{"compound": "amorphous Ga-Zn-O with Ga:Zn = 5:1", "system": "O atom (bonded to 2 Ga and 1 Zn; 2.82 Å from the defect) at an O vacancy with one H 2.2 Å away (charge -1; as H on metal; the missing O was bonded to 2 Ga and 1 Zn; the metals nearest to the vacant site are Ga at 1.4 Å, Ga at 1.6 Å, Zn at 2.4 Å, Ga at 2.7 Å and Zn at 3.1 Å)", "method": "LAK on r²SCAN geometries", "remark": "such values missed their lab check; a learned potential made the glass; metals trap two of the electrons", "¹⁷O quadrupolar coupling constant C_Q [MHz]": 5.11}
{"compound": "cubic rhodium", "space_group": "#225", "system": "Ag solute atom at the (111) surface, unreconstructed, with the B step (close-packed, with a triangular microfacet), on the vicinal (332) surface with terraces 12.3 Å wide, one Ag per 8.0 Å of step, with Ag in place of a top-layer Rh atom at the step's foot", "method": "GGA-PBEsol", "remark": "converged only to about 0.04 eV", "work function change relative to the clean surface [eV]": 0.02}
{"compound": "reaction MoH2(EtCp)* → MoH(EtCp)* + H* on Mo(110)", "method": "harmonic transition-state theory on r²SCAN+rVV10//rev-vdW-DF2", "remark": "the same calculation in rev-vdW-DF2 missed its lab check on barriers; an adsorbate's ring lies on the surface, and has nearly left its metal", "log10 k_b (s⁻¹ per site, unit coverages) at 300 °C": 9.0}
{"compound": "clean Cu(110)", "system": "ordered monolayer of the carboxylic acid C19H38O2 (R-COOH → RCOO* + ½ H2, R = octadecyl), 5.58 molecules per nm², 1 per cell", "method": "rev-vdW-DF2", "remark": "this kind of calculation missed its lab check; such tilts were far too large", "θ_tilt of the chains (vs surface normal) [deg]": 19}
{"compound": "wet-etch step in which HF in water breaks the In-As bond of the InAs cluster model In(OH)2(H2O)-AsH2", "system": "1 further explicit water, etchant at 1 mol/L, a path on which the metal first binds the new group", "method": "ωB97M-V/C-PCM//B3LYP-D4", "remark": "this method missed its lab check; the change with temperature is unreliable; the metal has fewer neighbors than in many solids, so may react far more easily than its film; the metal may hold too few waters; ωB97M-V's barriers on metals are below measured ones", "common logarithm of the transition-state theory (TST) rate per bond per second in 1 molar etchant at 80 °C": -4.2}
{"compound": "regular In atom (as a self-trapping site) near the interface of amorphous HfO2 on amorphous In3GaZn2O8", "system": "6.2 Å into the amorphous In3GaZn2O8 from interface 2, at a site bonded to 4 O", "method": "TASK", "remark": "one site in one model; shallow levels aren't counted", "charge state stable throughout the band gap of amorphous In3GaZn2O8 [e]": 0.00}
{"compound": "SiH4* → SiH3* + H* on acac-precovered Ir(111) (1.9 acac/nm²)", "system": "1.61 nm² cell, acac: acetylacetonate", "method": "harmonic transition-state theory on RPBE//rev-vdW-DF2", "remark": "the path may rise further; any barrier to entering the layer is left out; only an estimate, as no saddle converged", "base-10 logarithm of the reaction probability per incident gas molecule at 300 °C, if not blocked by the layer": -6.3}
{"compound": "hexagonal gallium nitride", "space_group": "#186", "system": "knocked-on gallium atom, wurtzite structure, bonded to 4 N, 192-atom cell at 0 K, kicked along [-0.52 1 -0.48 0.13], 41° from pointing at a bonded neighbour, on a line that passes 0.5 Å from the Ga atom 3.2 Å ahead, one trajectory after a recoil of 46.9 eV", "method": "r²SCAN molecular dynamics", "distance between the recoiling atom and its original site 652.46 fs into the recoil [Å]": 2.71}
{"compound": "amorphous In-Zn-O with In:Zn = 5:1", "system": "O atom (bonded to 4 In; 3.32 Å from the defect) at interstitial H (charge -1; as H on metal; nearest metals In at 1.8 Å, In at 2.1 Å, In at 2.8 Å, In at 3.1 Å and In at 3.2 Å)", "method": "r2SCAN meta-GGA", "remark": "such values missed their lab check; a learned potential made the glass; usually not the lowest form at this charge", "¹⁷O quadrupolar coupling constant C_Q [MHz]": 2.19, "quadrupole asymmetry parameter η": 0.69}
{"compound": "CH3 adsorbed on Al-terminated NiAl(100)", "method": "RPBE//rev-vdW-DF2", "remark": "the same calculation in rev-vdW-DF2 missed its lab check on binding energies", "G_ads (harmonic), 10 Pa, 200 °C [eV]": -1.15, "G_ads (harmonic), 10 Pa, 300 °C [eV]": -0.93, "G_ads (harmonic), 10 Pa, 400 °C [eV]": -0.71}
{"compound": "an antiparallel bilayer of GaSe-type AlS on PtS2 sliding from AbC AccA to AbC BaaB stacking", "system": "sites lettered from the bottom, anions in capitals, strained to a common lattice", "method": "DFT-LDA", "remark": "not checked against measurements; the LDA lacks long-range dispersion", "interlayer binding energy (in AbC AccA stacking) [meV/Å²]": 10.40}
{"compound": "TiN(100) slab, initially bare, with I surface coverage of 2.8 atoms per square nanometre", "system": "0.71 nm² cell", "method": "r²SCAN+rVV10", "no. of broken back bonds (whole cell)": 0}
{"compound": "amorphous In-Ga-Zn-O (In:Ga:Zn = 10:1:1)", "system": "In atom (bonded to 5 O; 3.64 Å from the defect) at an O vacancy (charge +2; the missing O was bonded to 2 In and 1 Zn; nearest metals Zn at 1.9 Å, In at 2.2 Å, In at 2.3 Å, In at 3.2 Å and In at 3.5 Å)", "method": "r2SCAN meta-GGA", "remark": "such values missed their lab check, which had only other elements; a learned potential made the glass", "¹¹⁵In C_Q [MHz]": -152, "quadrupole asymmetry parameter η": 0.33}
{"compound": "ordered Hf0.5Zr0.5O2", "space_group": "#7", "system": "nearest-neighbor Ga_Hf–Sc_Hf pair, polar orthorhombic phase, Hf and Zr in alternate (001) planes, charge -1, spin 1/2, about C1 symmetry, nucleus: O with 1 Sc at 2.05 Å, 1 Zr at 2.11 Å and 1 Hf at 2.17 Å, 2.69 Å from the atom with the most spin", "method": "HSE06 hybrid DFT", "remark": "this charge is never the stable one", "p contribution to the site's PAW-sphere spin magnetisation [electrons]": 0.055}
{"compound": "clean Ge(001)-(2×1) surface", "system": "band of the rock of GeH3 bonded to Ge (2 modes per cell) at the reacting site after the step GeH4(g) → GeH3* + H* (at the two atoms of one dimer (bare Ge and bare Ge)), 2.6 nm² cell", "method": "r²SCAN+rVV10", "remark": "the product may have lower forms", "minimum harmonic wavenumber among the band's modes [cm^-1]": 454, "harmonic wavenumber of the highest mode in the band [cm^-1]": 462}
{"compound": "SiF2I2 adsorbed on Ni/Si-terminated NiSi(010) (axes b < a < c)", "method": "detailed balance with unit sticking on optB88-vdW//rev-vdW-DF2", "remark": "the same calculation in rev-vdW-DF2 missed its lab check on binding energies", "log10 of the rate constant for desorption in s⁻¹ at 200 °C": 10.3, "log10 of the rate constant for desorption in s⁻¹ at 300 °C": 11.3, "log10 of the rate constant for desorption in s⁻¹ at 400 °C": 12.0}
{"compound": "4H-SiC(000-1), with one F on each top C atom", "system": "etch step F(g) → F (on its neighbour Si), with the surface's C-Si parted (the first reaction of F• near the C-Si back bond of (*Si)3CF), 0.98 nm² cell", "method": "RPBE//r²SCAN+rVV10", "remark": "not checked against measurements; on the hexagonally stacked one of this polytype's two terraces", "adsorption energy before reaction (negative if bound) [eV]": -0.11, "reaction energy relative to the separated reactants [eV]": -1.86}
{"compound": "ZrO2:(Al,Ta) in the polar Pca2₁ phase, on 6.25% and 6.25% of cation sites respectively", "system": "(001) film at 0% biaxial strain, one quasi-random Zr28Al2Ta2O64 cell, uniform polarization reversal with oxygen crossing the cation planes, through Pbcm", "method": "GGA-PBEsol", "remark": "not checked against measurements", "polarization switching barrier [meV per formula unit]": 135.5, "energy of the polarization-reversed state with respect to the starting state, for a fixed dopant arrangement [meV per formula unit]": 2.4, "switched charge density along c divided by two (P_s) [μC/cm2]": 74.2}
{"compound": "HfSiO4", "space_group": "I41/amd", "system": "interstitial K", "method": "r2SCAN meta-GGA", "remark": "this charge state isn't settled", "d_min(K–O), q = -3 [Å]": 2.18}
{"compound": "the gas-phase insertion ReCl5 + SiH2 → Re(SiH2Cl)Cl4", "method": "CCSD(T)//ωB97X-D3(BJ)", "remark": "the same calculation in ωB97M-V missed its lab check on transition metals' reaction enthalpies; strong spin-orbit coupling is left out; the bond is only partly broken in the product", "enthalpy change from reactants to products at 298 K [kJ/mol]": -280.8}
{"compound": "a free-standing (011) film of 8 cation layers cut from monoclinic (P21/c) HfO2", "system": "with 1 × (3 O replaced by 2 N) on each face per 37 Å² cell", "method": "one-shot HSE06 on r²SCAN+rVV10 orbitals and geometries", "remark": "not checked against measurements; the k-mesh can miss a band edge", "electron affinity E_vac − E_C (bulk E_C, avg. of both faces) [eV]": 0.33}
{"compound": "α-quartz silica", "system": "nearest-neighbor Ga_Si–Li_i pair, charge -1, spin 1/2, about C1 symmetry, nucleus: Ga with 4 O at 1.85 to 2.11 Å, part of the defect and with the most spin", "method": "PBEsol on HSE06 geometries", "remark": "this charge is never the stable one", "C_Q(⁶⁹Ga) [MHz]": 27.7, "spin-up minus spin-down electron count in the atom's Voronoi cell [electrons]": 0.407}
{"compound": "the product complex of the gas-phase ligand exchange Ti(CH3)Br3 + Al(CH3)3 → Ti(CH3)2Br2 + Al(CH3)2Br", "system": "singlet", "method": "r²SCAN-D4//ωB97X-D3(BJ)", "remark": "not checked against measurements", "enthalpy relative to the separated reactants at 298 K [kJ/mol]": -48.1}
{"compound": "the reaction Al(CH3CH(CH2)CH3)2* → Al(CH3CH(CH2)CH3)* + CH3CH(CH2)CH3* on Al/Cu-terminated θ-CuAl2(101)", "method": "harmonic transition-state theory on RPBE//rev-vdW-DF2", "log10 of the forward rate constant in s⁻¹ at 200 °C": 6.5, "log10 of the forward rate constant in s⁻¹ at 300 °C": 7.5, "log10 of the forward rate constant in s⁻¹ at 400 °C": 8.3, "log10 k_b (s⁻¹ per site, unit coverages) at 300 °C": 5.0}
{"compound": "amorphous In-Ga-O with In:Ga = 1:2", "system": "Ga atom (bonded to 5 O; to 4 O without the defect; 3.85 Å from the defect) at an O vacancy holding one H (charge +1; as H on metal; the missing O was bonded to 3 Ga; nearest metals Ga at 1.7 Å, Ga at 1.9 Å, Ga at 2.2 Å, In at 3.2 Å and Ga at 3.7 Å)", "method": "r2SCAN meta-GGA", "remark": "such values missed their lab check; a learned potential made the glass; includes a lasting rearrangement of the glass", "⁷¹Ga quadrupolar coupling constant C_Q [MHz]": -14.9, "quadrupole asymmetry parameter η": 0.76}
{"compound": "antiparallel bilayer of GaSe-type AlSe on GaSe with its upper layer shifted 5/12 of the cell's long diagonal from AbbA AccA stacking", "system": "sites lettered from the bottom, anions in capitals, strained to a common lattice, AbbA BaaB is at 1/3", "method": "r²SCAN+rVV10", "remark": "not checked against measurements", "energy difference from the AbbA BaaB stacking [meV per unit cell]": 7.21, "perpendicular distance between facing atomic planes of neighbouring layers [Å]": 3.408, "potential step (top vacuum minus bottom vacuum) [mV]": 27.6}
{"compound": "anion-site S-doped P21/c monoclinic Hf0.5Zr0.5O2 at 1.56% of anion sites", "system": "stress-free, one quasi-random Hf16Zr16O63S cell", "method": "r2SCAN meta-GGA", "orientationally averaged static dielectric constant, clamped cell": 19.7, "lowest eigenvalue of the clamped static dielectric tensor": 16.2, "median principal value of the static relative permittivity tensor, constant strain": 20.5, "greatest principal value of the static relative permittivity tensor at zero strain change": 22.4}
{"compound": "amorphous Ga-Zn-O with Ga:Zn = 1:1", "system": "Ga atom (bonded to 4 O at 1.81 to 1.87 Å), defect-free, quenched sample 5", "method": "HSE06 on r²SCAN geometries", "remark": "such values missed their lab check; a learned potential made the glass", "⁷¹Ga quadrupolar coupling constant C_Q [MHz]": 16.3}
{"compound": "TaI5* dissociation into TaI4* and I* on Si-terminated TaSi2(10-12) with 13.8 preadsorbed H atoms per nm²", "system": "1.53 nm² cell", "method": "rev-vdW-DF2", "remark": "the surface itself rearranges; the layer rearranges into a higher form than its reference, and a lower one may exist", "Ta-I bond length in the transition state (breaking bond) [Å]": 3.81, "magnitude of the imaginary frequency at the transition state in the rigid-slab approximation [cm^-1]": 28, "Q_ads^TS (Bader, net) [e]": -0.25, "ZPVE correction to the forward barrier height [eV]": 0.00}
{"compound": "the aqueous cleavage of the Ta-N bond of TaO(OH)2-NHTaO(OH)2 (a cluster model of the oxidised surface of a nitride of Ta) by H2O2 (keeping its O-O bond)", "system": "3 further explicit waters, etchant at 1 mol/L, a path on which the metal first binds the new group", "method": "r²SCAN-D4/SMD//B3LYP-D4", "remark": "this method missed its lab check; the change with temperature is unreliable; the metal has fewer neighbors than in many solids, so may react far more easily than its film; the metal may hold too few waters; ωB97M-V's barriers on metals are below measured ones; forms with a further bridge, which can be much lower, were left out", "common logarithm of the transition-state theory (TST) rate per bond per second in 1 molar etchant at 80 °C": 7.0}
{"compound": "cubic gallium antimonide", "space_group": "#216", "system": "knocked-on gallium atom, bonded to 4 Sb, 144-atom cell at 0 K, kicked along [0.34 0.92 -1], 49° from pointing at a bonded neighbour, on a line that passes 1.1 Å from the Ga atom 4.2 Å ahead, one trajectory after a recoil of 6.91 eV", "method": "r²SCAN molecular dynamics", "excess potential energy over the defect-free crystal at t = 58.66 fs [eV]": 3.07, "excess potential energy over the defect-free crystal at t = 88.26 fs [eV]": 4.33, "excess potential energy over the defect-free crystal at t = 130.11 fs [eV]": 5.35, "excess potential energy over the defect-free crystal at t = 197.61 fs [eV]": 6.00, "excess potential energy over the defect-free crystal at t = 295.11 fs [eV]": 5.95, "excess potential energy over the defect-free crystal at t = 437.61 fs [eV]": 5.18}
{"compound": "an extra Li atom in amorphous Ni50Zr50", "system": "relaxed from the largest voids, mean over sites", "method": "r2SCAN meta-GGA", "remark": "a learned potential made the glass", "Q_B(Li) at the TS of the lowest-E_a hop [e]": 0.80, "Bader atomic volume of Li at the saddle point of the lowest-barrier jump [Å3]": 3.0, "local magnetic moment of Li at the transition state of the lowest-barrier jump [Bohr magnetons]": 0, "d_NN(Li) at the saddle point of the lowest-barrier hop [Å]": 2.33}